| Formula | Symmetry | System | Theory | Remark | Activation energy for V-vacancy-mediated diffusion at equilibrium under V-rich conditions, referenced to the most stable site [eV] | Activation energy for V-vacancy-mediated diffusion at equilibrium under N-rich conditions, referenced to the most stable site [eV] |
|---|---|---|---|---|---|---|
| divanadium nitride | #162 | Ir dissolved, chemical potentials bounded by the elemental phases or spontaneous vacancy formation, competing compounds not considered | RPBE on r²SCAN geometries | the same calculation in r2SCAN missed its lab check | 4.55 | 3.27 |